When 3C-SiC:VV⁰ (back atom: Sn) at ε = (−2, −1.1, −2)% is calculated with r2SCAN hyperfine tensor, the electron–nuclear dipolar coupling b for the ¹³C nucleus at C1 is 19.0 MHz.